LuScNi2Sb2 [R3m]
functional: SevenNet-l3i5+D3(BJ) (machine-learned potential)
Voigt–Reuss–Hill shear modulus: 41.28 GPa
polycrystalline Young's modulus (Hill): 111.2 GPa
elastic stiffness coefficient c11: 174.4 GPa
elastic stiffness coefficient c12: 91.59 GPa
elastic stiffness coefficient c13: 97.99 GPa
elastic stiffness coefficient c33: 167.3 GPa